First-principles data

At the r2SCAN meta-GGA level, Ca2Pd3CuGe4 [P-4m2] shows a lightness in the CIE L*a*b* color space of 85, an a* value of -2, a b* coordinate in CIELAB colour space of 18 and a chroma in the CIE L*a*b* colour space of 18.
According to r2SCAN meta-GGA, Co₉CeSi₄ [I4/mcm] has a K0 of 194 GPa.
At the r2SCAN meta-GGA level, Mn₃Ti₂Si₄ [Cmce] shows a magnetic moment of 0.4 μB per atom.
At the r2SCAN meta-GGA level, CaCu3O4 [Cmmm] shows an average electron effective mass of 1.20 mₑ.
According to HSE06 hybrid DFT, AmRbTe₂ [P6₃/mmc] has a calculated band-gap energy of 0.4 eV.
At the r2SCAN meta-GGA level, Nb₂Ga₁₀Ca₉Si₆O₄₂ [P1] shows a formation energy relative to the convex hull of 47 meV/atom, a cohesive energy (E_coh) of 5.76 eV/atom and a ρ of 4.10 g cm⁻³.
According to r2SCAN+rVV10, Tc₂Br₈F [P-1] has a net magnetization of 0.19 T and a spin polarization at EF of 100 %.
According to r2SCAN meta-GGA, Ba₃TeO₄Cl₂ [Amm2] has an average QTAIM atomic volume of Ba of 25.8 Å^3, an average QTAIM atomic volume of Te of 21.9 Å^3, an average QTAIM atomic volume of Cl of 35.0 Å^3 and an average QTAIM atomic volume of O of 15.5 Å^3.
At the r2SCAN meta-GGA level, Co₆VTi₅ [Immm] shows a dNN(Ti–Co) of 2.53 angstrom and a dNN(V–Co) of 2.60 angstrom.
At the r2SCAN meta-GGA level, Ga₄IrRh₃Sr₂ [P-4m2] shows a n(Ga 4p) per atom summed over filled states of 2.1 and a gallium 4p band centre (filled states only, Fermi level at zero) of -2.93 eV.
According to r2SCAN meta-GGA, Sc₃SbPO [P2₁/m] has an absorption cross section per particle volume (C_abs/V) for a small sphere immersed in water, 400 to 700 nm of 12 μm²/μm³ and an absorption cross section per particle volume (C_abs/V) for a small sphere immersed in water, 700 to 1350 nm of 7.4 μm²/μm³.
At the r2SCAN+U level, BiCrIrO6 [P42nm] shows a n(Bi 6s) per atom summed over filled states of 1.2, a bismuth 6s band centre (filled states only, Fermi level at zero) of -9.79 eV, a n(Bi 6p) per atom summed over filled states of 1.1, a bismuth 6p band centre (filled states only, Fermi level at zero) of -5.92 eV, a n(Cr 3d) per atom summed over filled states of 4.0 and a chromium 3d band centre (filled states only, Fermi level at zero) of -3.24 eV.
At the r2SCAN meta-GGA level, GaNi₄Nb [C2/m] shows a mean atomic volume of 12 Å3/atom.
At the r2SCAN meta-GGA level, IrFeCr [P-6m2] shows an imaginary part of the interband dielectric function at 3 eV of 29 and an imaginary part of the interband dielectric function at 5 eV of 9.3.
According to r2SCAN meta-GGA, Zn₆PtRh [Fmmm] has an E_form of -0.3 eV/atom.
According to r2SCAN meta-GGA, HgCa₃ [Pnma] has a shear elastic modulus of 10.9 GPa, a Young's modulus E of 28.5 GPa, a Poisson's ratio of 0.31, a ρ of 3.79 g cm⁻³, an incompressibility K of 24.2 GPa and a Ranganathan–Ostoja-Starzewski anisotropy index of 1.5.